First-principles data

r2SCAN+rVV10 run on monoclinic Zn4(C2O4)(PO4)2·2H2O (space group No. 14) finished: electron occupation of the 3p subshell per phosphorus atom = 1.0, occupied P 3p band center relative to the valence band maximum = -5.25 eV, electron occupation of the 2p subshell per oxygen atom = 5.0, occupied O 2p band center relative to the valence band maximum = -3.45 eV